Task: estimate the PET-OMat-S (machine-learned potential) result for Al<sub>5</sub>ScN<sub>6</sub> (space group P3m1, No. 156).
Answer: frequency of the lowest Γ-point optical mode (negative values denote imaginary frequencies) 90.13 1/cm